First-principles data

* amorphous InGaZnO_x (In/Ga/Zn molar ratio 5/1/6), In atom (bonded to 4 O; 2.57 Å from the defect) at an O vacancy (charge +2; the missing O was bonded to 2 In and 2 Zn; nearest metals Zn at 2.2 Å, In at 2.2 Å, Zn at 2.6 Å, In at 2.6 Å and Ga at 3.3 Å): LAK on r2SCAN geometries (remark: such values missed their lab check, which had only other elements; a learned potential made the glass; the sign means little, as η is near 1) ¹¹⁵In nuclear quadrupole coupling constant (C_Q) 263 MHz
* indium gallium oxide (amorphous, 3 In per 1 Ga), In atom (neighbours O at 2.04, 2.07, 2.09, 2.26 and 2.29 Å; nearest metal Ga at 3.09 Å; 2.31 Å from the defect) at an O vacancy (charge +2; the missing O was bonded to 2 In and 2 Ga; nearest metals Ga at 2.3 Å, In at 2.3 Å, Ga at 2.4 Å, In at 2.6 Å and Ga at 3.4 Å): LAK on r2SCAN geometries (remark: such values missed their lab check, which had only other elements; a learned potential made the glass; includes a lasting rearrangement of the glass) ¹¹⁵In nuclear quadrupole coupling constant (C_Q) -287 MHz, quadrupole asymmetry parameter η 0.53
* In2O3 in the amorphous phase, In atom (bonded to 6 O; 2.93 Å from the defect) at interstitial H (charge +1; as a hydroxyl; nearest metals In at 2.6 Å, In at 2.7 Å, In at 2.7 Å, In at 2.9 Å and In at 2.9 Å): HSE06 on r2SCAN geometries (remark: such values missed their lab check, which had only other elements; a learned potential made the glass) ¹¹⁵In nuclear quadrupole coupling constant (C_Q) -97 MHz
* amorphous InGaZnO_x (In/Ga/Zn molar ratio 3/2/1), In atom (bonded to 5 O at 2.12 to 2.37 Å), defect-free, quenched sample 6: LAK on r2SCAN geometries (remark: such values missed their lab check, which had only other elements; a learned potential made the glass; the sign means little, as η is near 1) ¹¹⁵In nuclear quadrupole coupling constant (C_Q) -169 MHz
* indium zinc oxide (amorphous, 1 In per 2 Zn), In atom (neighbours O at 2.04, 2.09, 2.09, 2.21 and 2.26 Å; nearest metal Zn at 2.94 Å; 2.78 Å from the defect) at interstitial H (charge +1; as a hydroxyl; nearest metals Zn at 2.3 Å, Zn at 2.4 Å, Zn at 2.5 Å, In at 2.6 Å and Zn at 2.7 Å): HSE06 on r2SCAN geometries (remark: such values missed their lab check, which had only other elements; a learned potential made the glass; includes a lasting rearrangement of the glass; the sign means little, as η is near 1) ¹¹⁵In nuclear quadrupole coupling constant (C_Q) 246 MHz, quadrupole asymmetry parameter η 0.98
* amorphous InGaZnO_x (In/Ga/Zn molar ratio 2/1/3), In atom (with a share of the trapped electrons; neighbours O at 2.23, 2.25, 2.32 and 2.40 Å; nearest metal Zn at 2.98 Å; 1.75 Å from the defect) at an O vacancy holding one H (charge -1; as H on metal; the missing O was bonded to 2 In and 2 Zn; nearest metals Zn at 1.5 Å, In at 1.7 Å, Zn at 2.1 Å, In at 2.5 Å and In at 3.5 Å): LAK on r2SCAN geometries (remark: such values missed their lab check, which had only other elements; a learned potential made the glass; it may ionize in a larger cell; metals trap two of the electrons, and in HSE06 such forms are almost never as stable as charge +1) ¹¹⁵In nuclear quadrupole coupling constant (C_Q) -200 MHz, quadrupole asymmetry parameter η 0.22
* indium zinc oxide (amorphous, 5 In per 1 Zn), In atom (bonded to 5 O; to 6 O without the defect; 2.56 Å from the defect) at an O vacancy (charge +2; the missing O was bonded to 4 In; nearest metals In at 2.4 Å, In at 2.4 Å, In at 2.6 Å, In at 2.7 Å and In at 3.6 Å): HSE06 on r2SCAN geometries (remark: such values missed their lab check, which had only other elements; a learned potential made the glass; the sign means little, as η is near 1) ¹¹⁵In nuclear quadrupole coupling constant (C_Q) -219 MHz
* amorphous InGaZnO_x (In/Ga/Zn molar ratio 4/1/1), In atom (bonded to 6 O; 2.59 Å from the defect) at interstitial H (charge -1; as a hydroxyl; nearest metals In at 2.6 Å, In at 2.6 Å, In at 2.7 Å, Ga at 3.1 Å and In at 3.1 Å): HSE06 on r2SCAN geometries (remark: such values missed their lab check, which had only other elements; a learned potential made the glass; metals trap two of the electrons, and in HSE06 such forms are almost never as stable as charge +1; includes a lasting rearrangement of the glass) ¹¹⁵In nuclear quadrupole coupling constant (C_Q) -217 MHz
* indium gallium oxide (amorphous, 2 In per 1 Ga), In atom (bonded to 7 O at 2.13 to 2.65 Å), defect-free, quenched sample 4: LAK on r2SCAN geometries (remark: such values missed their lab check, which had only other elements; a learned potential made the glass) ¹¹⁵In nuclear quadrupole coupling constant (C_Q) -140 MHz
* amorphous In-Ga-Zn oxide (In:Ga:Zn = 10:1:1), In atom (bonded to 6 O and 1 H; to 6 O without the defect; 1.96 Å from the defect) at interstitial H (charge -1; as H on metal; nearest metals In at 1.7 Å, In at 2.0 Å, In at 3.1 Å, In at 3.5 Å and Ga at 3.7 Å): LAK on r2SCAN geometries (remark: such values missed their lab check, which had only other elements; a learned potential made the glass; usually not the lowest form at this charge) ¹¹⁵In nuclear quadrupole coupling constant (C_Q) 141 MHz
* indium zinc oxide (amorphous, 2 In per 1 Zn), In atom (bonded to 6 O; 2.71 Å from the defect) at two interstitial H from a split H2 (charge 0; as one H on metal and a hydroxyl; the metals nearest to either H are Zn at 1.6 Å, Zn at 2.4 Å, In at 2.5 Å, Zn at 2.6 Å and In at 2.7 Å): r²SCAN (remark: such values missed their lab check, which had only other elements; a learned potential made the glass) ¹¹⁵In nuclear quadrupole coupling constant (C_Q) -204 MHz, quadrupole asymmetry parameter η 0.59
* amorphous InGaZnO_x (In/Ga/Zn molar ratio 2/1/2), In atom (bonded to 5 O; to 6 O without the defect; 2.48 Å from the defect) at an O vacancy (charge +2; the missing O was bonded to 3 In; nearest metals In at 2.3 Å, In at 2.4 Å, In at 2.5 Å, Zn at 3.2 Å and In at 3.4 Å): r²SCAN (remark: such values missed their lab check, which had only other elements; a learned potential made the glass; includes a lasting rearrangement of the glass; the sign means little, as η is near 1) ¹¹⁵In nuclear quadrupole coupling constant (C_Q) 186 MHz, quadrupole asymmetry parameter η 0.98
* amorphous InGaZnO_x (In/Ga/Zn molar ratio 1/2/1), In atom (bonded to 5 O; to 6 O without the defect; 2.84 Å from the defect) at an O vacancy holding one H (charge +1; as H on metal; the missing O was bonded to 1 In and 2 Ga; nearest metals Ga at 1.6 Å, Ga at 2.8 Å, In at 2.8 Å, In at 2.9 Å and Zn at 3.2 Å): r²SCAN (remark: such values missed their lab check, which had only other elements; a learned potential made the glass) ¹¹⁵In nuclear quadrupole coupling constant (C_Q) 319 MHz, quadrupole asymmetry parameter η 0.77
* amorphous InGaZnO_x (In/Ga/Zn molar ratio 3/1/1), In atom (bonded to 5 O at 2.09 to 2.16 Å), defect-free, quenched sample 8: LAK on r2SCAN geometries (remark: such values missed their lab check, which had only other elements; a learned potential made the glass) ¹¹⁵In nuclear quadrupole coupling constant (C_Q) 232 MHz
* amorphous InGaZnO_x (In/Ga/Zn molar ratio 1/4/1), In atom (bonded to 5 O at 2.07 to 2.14 Å), defect-free, quenched sample 6: LAK on r2SCAN geometries (remark: such values missed their lab check, which had only other elements; a learned potential made the glass) ¹¹⁵In nuclear quadrupole coupling constant (C_Q) 243 MHz
* indium zinc oxide (amorphous, 1 In per 1 Zn), In atom (bonded to 6 O at 2.12 to 2.27 Å), defect-free, quenched sample 6: r2SCAN with semicore states (remark: such values missed their lab check, which had only other elements; a learned potential made the glass) ¹¹⁵In nuclear quadrupole coupling constant (C_Q) 108 MHz
* amorphous In-Ga oxide (In:Ga = 1:1), In atom (with a share of the trapped electrons; neighbours O at 2.05, 2.18, 2.19, 2.24 and 2.26 Å; nearest metal Ga at 2.80 Å; 2.08 Å from the defect) at an O vacancy (charge 0; the missing O was bonded to 3 In and 1 Ga; nearest metals Ga at 1.6 Å, In at 2.1 Å, In at 2.6 Å, In at 2.6 Å and Ga at 3.6 Å): LAK on r2SCAN geometries (remark: such values missed their lab check, which had only other elements; a learned potential made the glass) ¹¹⁵In nuclear quadrupole coupling constant (C_Q) 110 MHz, quadrupole asymmetry parameter η 0.53
* indium gallium oxide (amorphous, 1 In per 2 Ga), In atom (bonded to 5 O at 2.08 to 2.24 Å), defect-free, quenched sample 5: LAK on r2SCAN geometries (remark: such values missed their lab check, which had only other elements; a learned potential made the glass) ¹¹⁵In nuclear quadrupole coupling constant (C_Q) -141 MHz
* amorphous In-Zn oxide (In:Zn = 1:3), In atom (bonded to 6 O; 3.52 Å from the defect) at an O vacancy (charge 0; the missing O was bonded to 2 In and 1 Zn; nearest metals Zn at 1.2 Å, In at 1.9 Å, In at 2.1 Å, Zn at 3.2 Å and Zn at 3.4 Å): HSE06 on r2SCAN geometries (remark: such values missed their lab check, which had only other elements; a learned potential made the glass; the sign means little, as η is near 1) ¹¹⁵In nuclear quadrupole coupling constant (C_Q) 81 MHz
* amorphous InGaZnO_x (In/Ga/Zn molar ratio 3/1/2), In atom (bonded to 6 O; to 5 O without the defect; 3.88 Å from the defect) at an O vacancy (charge 0; the missing O was bonded to 4 In; nearest metals In at 2.0 Å, In at 2.1 Å, In at 2.2 Å, In at 2.6 Å and Ga at 3.5 Å): r²SCAN (remark: such values missed their lab check, which had only other elements; a learned potential made the glass; includes a lasting rearrangement of the glass) ¹¹⁵In nuclear quadrupole coupling constant (C_Q) -182 MHz, quadrupole asymmetry parameter η 0.89